- As2 Hf2 O9 (C2/m, #12): r2SCAN electron effective mass 0.63 m_e
- Ag1 Mn1 Se4 Sn1 (Imma, #74): r2SCAN μ_Ag -0.03 μB, μ_Mn 3.98 μB
- Ca2Ni5Cu5 (Pmmm): r2SCAN volume 14 A^3/atom
- YMgAgAu (F-43m): r2SCAN Y 4d projected DOS at the Fermi level (states/eV per Y atom) 1.18, Ag 4d projected DOS at the Fermi level (states/eV per Ag atom) 0.055, Au 5d projected DOS at the Fermi level (states/eV per Au atom) 0.074
- Cr12 Ga2 Mn3 Se24 (I-4m2, #119): r2SCAN μ_Ga 0.03 μB
- Cl1 F3 Os1 (P-1, #2): r2SCAN+rVV10 shortest Os–F distance 1.86 angstrom, shortest Os–Cl distance 2.19 angstrom
- Mg2 Zn1 (I4/mcm, #140): r2SCAN (remark: metallic, and in good metals electrons carry most of the heat) Pugh's ductility index (B/G) 3.35, compressional wave velocity 4.70 km/s, transverse sound velocity 2.17 km/s, mean sound speed 2.45 km/s, TD 271 K, theoretical minimum κL 0.70 W/(m·K)
- Ce1 F8 Na2 V1 (P2/m, #10): r2SCAN+U shifted to the HSE06 gap photon energy at which the direct absorption coefficient reaches 1 μm⁻¹ 5.55 eV, theoretical blueshift of the absorption onset from the bandgap 2.70 eV, photon energy at which the direct absorption coefficient reaches 10 μm⁻¹ 7.24 eV, direct-transition absorption coefficient α(589 nm) 0.00 per μm, ideal solar cell efficiency η (thickness L = 0.5 μm, direct absorption) 0.0 %